First-principles data

When indium replacing scandium (In_Sc) in Sc₂ZrN₂ [R3̄m] (substitution level 1/14) is calculated with MS-PBEl (remark: doubtful: it includes the strain energy of another functional's geometry), the substitution energy is 1.76 eV.
We ran r2SCAN+SOC on scandium replacing niobium (Sc_Nb) (3-fold site) in hexagonal perovskite Ba₅Nb₄O₁₅ (substitution level 1/4) and found that its net spin moment of the cell is 1.997 μB, its largest spin moment on one atom is 0.555 μB and its largest orbital moment on one atom, in size is 0.002 μB.
We ran MS1 on Si substituting for B (site 1 of 2) in InAl3B2As6 [P1] (1 in 4) (remark: doubtful: it includes the strain energy of another functional's geometry) and found that its substitution energy is -0.63 eV.
When a nanosheet of NbPtS₂Se₂ [Pm] (5-layer) is calculated with rVV10, the density of states within about 0.2 eV of the Fermi level is 0.561 states/eV per atom.
We ran GFN1-xTB (tight binding) on Mo₃ReSe₈ [Imm2] (remark: doubtful: it relaxed to a cell whose proportions differ from the given one's by over 8%) and found that its density of states within about 0.4 eV of the Fermi level is 0.279 states/eV per atom.
We ran DFT-LDA on the Mg₅HfAu₆(100) surface [C2/m] (film thickness 13.9 Å) and found that its work function is 4.34 eV.
When a film, in (010) orientation, of ScPdAu₄ (~9 Å thick, indexed on the ordered crystal's axes, outermost Au replaced by Cu) is calculated with r²SCAN, the density of states within about 0.2 eV of the Fermi level is 0.498 states/eV per atom.
When the ScRu₂CoGa₄(112̄0) surface [R3̄m] (film thickness 10.6 Å) is calculated with GGA-PBEsol, the work function is 4.54 eV.
We ran AM05 on a neutral titanium vacancy defect (Vac_Ti) in Sr₂TiAlO₆ [Fm3̄m] (40-atom cell, μi = μi(pure element)) (remark: doubtful: it includes the strain energy of another functional's geometry) and found that its formation energy is 16.23 eV.
We ran GGA-PBEsol on platinum replacing silver (Pt_Ag) in chalcopyrite AgInTe₂ (substitution level 1/8) and found that its substitution energy is 0.73 eV.
We ran r2SCAN+SOC on a neutral gold vacancy defect (Vac_Au) (site 3 of 5) in Ca₄Au₅Si₃ [Cm] (36-atom host supercell) (remark: doubtful: the average over energy may be far from the value at the Fermi level itself, and can even change the other way) and found that its density of states within about 0.4 eV of the Fermi level is 0.314 states/eV per atom.
We ran r²SCAN on ScMnRh₂ [Fm3̄m] and found that its elastic constant C12 is 114.3 GPa, its elastic constant C44 is 73.49 GPa, its largest spin moment on one atom is 4.018 μB, its Poisson's ratio (Hill average) is 0.306, its longitudinal speed of sound in a polycrystal is 5.495 km/s and its transverse speed of sound in a polycrystal is 2.904 km/s.